francium telluride Fr$_{2}$Te$_{3}$ (No. 36) | HSE12 | calculated energy gap 1.51 eV
yttrium copper antimonide YCuSb$_{2}$ (No. 129), (100) surface plane, 8.5 Å thick film | r2SCAN meta-GGA | average distance from each atom to its closest neighbor 2.756 angstrom | slab thickness d between the centres of the outermost atoms 6.830 angstrom | closest atom–atom distance 2.526 angstrom
Ir2SbAsTe2 (P21) | DFT (PBEsol) | average volume per atom 20.8 Å3/atom
MgNb$_{2}$Ir$_{3}$ intermetallic (No. 123), (110) surface plane, 8.3 Å thick film | HSE06 hybrid DFT | E$_{vac}$ − E$_{F}$ 4.53 eV
iridium germanide IrGe$_{4}$ (No. 152) | r2SCAN meta-GGA | lattice parameter a 6.235 angstrom | length of lattice vector c 7.802 angstrom; vs experiment: a = 6.211, c = 7.77 Å (hexagonal)
Y$_{3}$Ir$_{2}$Ga$_{9}$ intermetallic (No. 12) | r²SCAN+D3(BJ) | DOS near E$_{F}$ (about ±0.4 eV) 0.240 states/eV per atom
La$_{6}$CuAuAl$_{6}$Si$_{4}$ (No. 189) | DFT (PBEsol) | DOS near E$_{F}$ (about ±0.4 eV) 0.475 states/eV per atom | mixing enthalpy with respect to P-62m La$_{3}$CuAl$_{3}$Si$_{2}$ and P-62m La$_{3}$AuAl$_{3}$Si$_{2}$ -1.086 meV per atom
Mg$_{2}$Zn$_{3}$STe$_{4}$ (No. 160) | DFT (PBEsol) | elastic stiffness coefficient c$_{13}$ 29.08 GPa | elastic stiffness coefficient c$_{33}$ 84.84 GPa | elastic stiffness coefficient c$_{44}$ 16.86 GPa | Voigt-Reuss-Hill Poisson ratio ν$_{VRH}$ 0.317 | isotropic aggregate V$_{P}$ 3.985 km s⁻¹ | isotropic aggregate V$_{S}$ 2.064 km s⁻¹
FeCu4Se2S2 (Fmm2) | MACE-MPA-0 (machine-learned potential) | isotropic aggregate V$_{S}$ 2.381 km s⁻¹ | Θ$_{D}$ (elastic) 299.8 K
hafnium platinum silicide Hf$_{2}$PtSi$_{2}$ (No. 127), neutral Pt antisite on the Hf site (PtHf), 40-atom supercell | r2SCAN meta-GGA (remark: doubtful: the result may have an error that comes from the set-up or the analysis) | average outward displacement of the defect's nearest neighbors -0.007 angstrom
RbSnCl2I (P-1), (110) surface, 18.4 Å film | DFT-LDA | ionization potential (IP) 6.28 eV
MoRhCo$_{2}$ intermetallic (No. 156), (11-20) surface plane, 8.0 Å thick film | DFT-LDA | calculated energy gap 0.00 eV
scandium manganese nickel oxide Sc$_{2}$MnNiO$_{6}$ (No. 14), (010) surface plane, 5.3 Å thick film | HISS (remark: not the ground state) | calculated energy gap 3.53 eV
Ge$_{3}$Si$_{8}$C (No. 8) | DFT-LDA | DOS near E$_{F}$ (about ±0.4 eV) 0.084 states/eV per atom
Ni$_{2}$Cu intermetallic (No. 141), (001) surface plane, 5.2 Å thick film | r2SCAN meta-GGA | surface energy 2.15 J/m^2
Ca2YAl9 (R-3m), neutral Ca-on-Al antisite (site 2 of 3), 48-atom cell, from the pure elements | MS0 (remark: doubtful: it includes the strain energy of another functional's geometry) | defect formation energy 1.20 eV
AuCuIn4 (P4/mmm), (101) surface, 14.8 Å film | HSE06 hybrid DFT (remark: doubtful: it includes the strain energy of another functional's geometry) | surface energy 0.69 J/m^2
Ca2ZrO4 (Pbam), (010) surface, 14.7 Å film | r²SCAN+D3(BJ)-ATM | surface energy 1.43 J/m^2
Sn$_{4}$Hg$_{2}$Se$_{3}$Te$_{3}$ (No. 6) | PET-MAD-S 1.6 (machine-learned potential) | ΔH$_{f}$ -0.29 eV/atom
Cs2ScAgF6 (Fm-3m) | HSE06 hybrid DFT | average volume per atom 18.7 Å3/atom
LuVO$_{3}$ perovskite, (001) surface plane, 10.3 Å thick film | DFT (PBEsol) | DOS near E$_{F}$ (about ±0.2 eV) 0.461 states/eV per atom | degree of spin polarisation around E$_{F}$ 99.99 % | maximum local spin moment 1.536 Bohr magnetons
RhSb (Pnma), (001) surface, 12.6 Å film | HSEsol | E$_{vac}$ − E$_{F}$ 4.77 eV
PtVMoSe6, neutral Se vacancy (next to 2 Mo and 1 V) in a sheet, 27-atom cell, from the pure elements | MS-PBEl (remark: doubtful: it includes the strain energy of another functional's geometry) | defect formation energy 2.34 eV
Au$_{5}$Ag$_{4}$Zn$_{4}$ intermetallic (No. 87), (110) surface plane, 21.3 Å thick film | r2SCAN meta-GGA | surface energy 1.05 J/m^2